Calculated properties

r2SCAN meta-GGA predicts that an antimony-for-bismuth substitution ($\mathrm{Sb_{Bi}}$) in trigonal NiBiTe (P3m1) (1 of 9 replaced) has a substitution energy of -0.08 eV.

PBEsol+D3(BJ) gives a zinc-for-gallium substitution ($\mathrm{Zn_{Ga}}$) in tetragonal LiCuGa$_{2}$Se$_{4}$ (I$\bar{4}$2m) (1 of 10 replaced) (remark: doubtful: it includes the strain energy of another functional's geometry) a substitution energy of 0.64 eV.